oxygen vacancy with incorporated fluorine near the interface between amorphous SiO<sub>2</sub> and the amorphous InGaZnO<sub>4</sub> beneath it, 0.7 Å into the amorphous InGaZnO4 from interface 2 by r2SCAN (remark: one site in one model; a lower structure may be missing; not checked against measurements) => binding energy (positive if bound) relative to interstitial F 3.8 Å into the amorphous SiO2 (Fermi level at mid-gap of amorphous InGaZnO4) 2.22 eV, binding energy (positive if bound) relative to interstitial F 3.8 Å into the amorphous SiO2 (Fermi level at the CBM of amorphous InGaZnO4) 2.22 eV